compound  space group  case  functional  remark  indium-115 isotropic HFC constant [MHz]  ¹¹⁵In dipolar hyperfine coupling T (A∥ = A_iso + 2T) [MHz]
bixbyite indium oxide  -  Co-for-In substitution (Co_{In}), charge 0, spin 2, on the In site with 6 O at a mean 2.18 Å, about S6 symmetry, nucleus: In with 6 O at 2.13 to 2.24 Å, 3.81 Å from the atom with the most spin, mean of 6 alike  DFT-HSE06  the isotropic part lacks core polarization  -1.84  0.68
IGZO  P2/m  Ga–vacancy complex (Ga_{Zn}–V_{In}), Ga and Zn ordered in rows, charge -1, spin 1/2, on the In site with 6 O at a mean 2.19 Å, about Cs symmetry, nucleus: In with 6 O at 2.11 to 2.29 Å, 3.97 Å from the atom with the most spin, mean of 2 alike  DFT-HSE06  the isotropic part lacks core polarization  -2.88  0.25
zinc-blende InP  F-43m  vacancy of In, charge 0, spin 1/2, about Cs symmetry, nucleus: In with 4 P at 2.56 to 2.57 Å, 4.36 Å from the atom with the most spin, mean of 2 alike  DD-PBE0 on HSE06 geometries  a lower, rearranged state exists; the state is in doubt; the isotropic part lacks core polarization  219  6.91